DFT results

compound & space group & case & method & result \\
\hline
face-centered cubic Pd & - & uniaxial [110] strain of +2.4% & MACE-MPA-0 (machine-learned potential) & energy relative to the unstrained structure 2.968 meV atom⁻¹; axial stress under uniaxial loading (tensile positive) 2.363 GPa \\
RuPtO4 & Cmmm & at 6 GPa & GGA-PBEsol & cell volume per atom 10.3 Å3/atom \\
BaMg2Si2 & I4/mmm & - & HSE & calculated VBM–CBM gap 0.00 eV \\
HfMnAu4 & P4/mmm & at 8 GPa & GGA-PBEsol & lowest Γ-point phonon frequency excluding acoustic modes (imaginary reported as negative) 64.30 cm⁻¹ \\
NbSbP2O10 & P4mm & -0.8% biaxial strain in the (001) plane & GGA-PBEsol & energy relative to the unstrained structure 1.778 meV atom⁻¹; half-trace of the in-plane stress tensor (compression negative) -3.061 GPa \\
CaMg & Cmmm & - & DFT-LDA & density of states within about 0.4 eV of the Fermi energy 0.837 states/eV per atom \\
TiNbRu2 & Fm-3m & - & SCAN & average Fermi velocity 3.150 10⁵ m/s \\
VNiIrPt & Pmmm & - & PBEsol+DMFT & largest long-lived d-shell local moment in the paramagnetic state 0.404 μB; instantaneous d-shell moment (maximum over sites) 1.861 μB; mass enhancement m*/m 1.369 \\